According to RPBE ΔSCF on r2SCAN+rVV10 geometries, a surface Pt atom (bonded to 9 Pt, and to N of the adsorbate; 0.1 Å above the adsorbate-free surface's top heavy atom; one of 2 alike) beside the adsorbed product of the step Hf(NMe2)4 → Hf(NMe2)3* + NMe2* on bare Pt(111) surface (coverage 0.94 per nm²) (remark: its lab check passed, but had no case like this; the program warned about the relaxation's electronic state; the product may have lower forms) has a Pt 4f7/2 BE (vs. E$_F$, one-point calibration to experiment) of 71.35 eV and a Pt 4f7/2 binding energy shift relative to the substrate peak of 0.29 eV.